At the r2SCAN meta-GGA level, Rb2K2IrO4 (C2/m, No. 12) shows an electrons per atom (filled shells, Rb 4p) of 5.9, a band centre from the valence band top (filled shells, Rb 4p) of -11.25 eV, an electrons per atom (filled shells, K 3p) of 5.9, a band centre from the valence band top (filled shells, K 3p) of -14.01 eV, an electrons per atom (filled shells, Ir 5d) of 6.7 and a band centre from the valence band top (filled shells, Ir 5d) of -3.82 eV.
According to r2SCAN+rVV10, Cu(O2)F (C2221, No. 20) has an electrons per atom (filled shells, Cu 3d) of 9.2, a band centre from the Fermi level (filled shells, Cu 3d) of -2.55 eV, an electrons per atom (filled shells, O 2p) of 4.1, a band centre from the Fermi level (filled shells, O 2p) of -5.44 eV, an electrons per atom (filled shells, F 2p) of 5.7 and a band centre from the Fermi level (filled shells, F 2p) of -4.50 eV.
According to r2SCAN meta-GGA, Ag2In8Ga3 (Cmmm, No. 65) has an electrons per atom (filled shells, Ag 4d) of 9.7, a band centre from the Fermi level (filled shells, Ag 4d) of -5.55 eV, an electrons per atom (filled shells, In 5s) of 1.2, a band centre from the Fermi level (filled shells, In 5s) of -4.95 eV, an electrons per atom (filled shells, In 5p) of 1.8 and a band centre from the Fermi level (filled shells, In 5p) of -3.53 eV.
According to r2SCAN meta-GGA, Y3GeSe2 (Immm, No. 71) has an electrons per atom (filled shells, Y 4d) of 2.0, an electrons per atom (filled shells, Ge 4s) of 1.3, a band centre from the Fermi level (filled shells, Ge 4s) of -8.59 eV, an electrons per atom (filled shells, Ge 4p) of 3.3, a band centre from the Fermi level (filled shells, Ge 4p) of -2.09 eV and an electrons per atom (filled shells, Se 4p) of 4.7.
At the r2SCAN meta-GGA level, Fe5Rh2Pd2 (C2/m, No. 12) shows an electrons per atom (filled shells, Fe 3d) of 6.6, a band centre from the Fermi level (filled shells, Fe 3d) of -3.01 eV, an electrons per atom (filled shells, Rh 4d) of 8.4, a band centre from the Fermi level (filled shells, Rh 4d) of -2.81 eV, an electrons per atom (filled shells, Pd 4d) of 9.3 and a band centre from the Fermi level (filled shells, Pd 4d) of -3.49 eV.
According to r2SCAN meta-GGA, K3NpO4(OH)2·2H2O (P21/c) has an electrons per atom (filled shells, O 2p) of 4.8, a band centre from the valence band top (filled shells, O 2p) of -2.37 eV, an electrons per atom (filled shells, H 1s) of 0.3 and a band centre from the valence band top (filled shells, H 1s) of -6.46 eV.
According to r2SCAN meta-GGA, Mg8Pd2In (C2/m, No. 12) has an electrons per atom (filled shells, Pd 4d) of 9.7, a band centre from the Fermi level (filled shells, Pd 4d) of -3.54 eV, an electrons per atom (filled shells, In 5s) of 1.7, a band centre from the Fermi level (filled shells, In 5s) of -5.63 eV, an electrons per atom (filled shells, In 5p) of 3.8 and a band centre from the Fermi level (filled shells, In 5p) of -2.29 eV.
At the r2SCAN+rVV10 level, C11H18O3S2 (P21, No. 4) shows an electrons per atom (filled shells, S 3p) of 4.0 and a band centre from the valence band top (filled shells, S 3p) of -2.32 eV.
According to r2SCAN+U, Na2Cr(CO3)(SO4) (P21/m) has an electrons per atom (filled shells, O 2p) of 4.8 and a band centre from the valence band top (filled shells, O 2p) of -5.51 eV.
According to r2SCAN+rVV10, C4H16B2N2 (P-1, No. 2) has an electrons per atom (filled shells, C 2p) of 3.2, a band centre from the valence band top (filled shells, C 2p) of -4.62 eV, an electrons per atom (filled shells, H 1s) of 0.8, a band centre from the valence band top (filled shells, H 1s) of -4.04 eV, an electrons per atom (filled shells, B 2p) of 2.1 and a band centre from the valence band top (filled shells, B 2p) of -2.40 eV.
According to r2SCAN meta-GGA, K2PbZr3O8 (R3m) has an electrons per atom (filled shells, Zr 4d) of 1.8, a band centre from the valence band top (filled shells, Zr 4d) of -2.99 eV, an electrons per atom (filled shells, O 2p) of 5.0 and a band centre from the valence band top (filled shells, O 2p) of -2.05 eV.
According to r2SCAN meta-GGA, NaLiTi3O7 (Fmmm, No. 69) has an electrons per atom (filled shells, Ti 3d) of 2.0, a band centre from the valence band top (filled shells, Ti 3d) of -3.00 eV, an electrons per atom (filled shells, O 2p) of 4.9 and a band centre from the valence band top (filled shells, O 2p) of -2.08 eV.